Task: estimate the rVV10 result for triclinic C₁₀H₆I₆N₂O₂ in P-1.
Answer: transverse acoustic velocity vT in polycrystalline form 1.249 km s⁻¹ and elastic Debye temperature θD 158.6 K